a-InGaZnO₄ (cooling rate 270 K/ps), Zn atom (bonded to 4 O at 1.93 to 2.00 Å), quenched structure 7, no defects by r²SCAN with semicore states (remark: such values missed their lab check; a learned potential made the glass) → quadrupole coupling C_Q of ⁶⁷Zn 12.9 MHz